Calculated properties

At the r²SCAN+rVV10 level, MgRu$_{2}$O$_{8}$ (P1) shows a vibrational Helmholtz free energy at 50 K of 69 meV/atom, a vibrational Helmholtz free energy at 100 K of 66 meV/atom, a vibrational Helmholtz free energy at 200 K of 52 meV/atom, a vibrational Helmholtz free energy at 298 K of 30 meV/atom, a vibrational Helmholtz free energy at 600 K of -72 meV/atom and a vibrational Helmholtz free energy at 1000 K of -260 meV/atom.
According to r²SCAN+rVV10, Ba2Bi2S5 (C2/m) has a vibrational Helmholtz free energy at 50 K of 24 meV/atom, a vibrational Helmholtz free energy at 100 K of 18 meV/atom, a vibrational Helmholtz free energy at 200 K of -7 meV/atom, a vibrational Helmholtz free energy at 298 K of -44 meV/atom, a vibrational Helmholtz free energy at 600 K of -199 meV/atom and a vibrational Helmholtz free energy at 1000 K of -465 meV/atom.